{"compound": "thermal ALD of Rh on Rh(111) from RhH(PF3)4, then N2H4", "system": "doses: 10 Pa for 2 s then 100 Pa for 10 s, with 5 s purges", "method": "a mean-field microkinetic model on rev-vdW-DF2 (worse than guessing on published processes)", "remark": "this model missed its lab check; unlimited, CVD-like growth from an endless supply of gas", "net Rh GPC at 100 °C [atoms/nm²]": 1.2}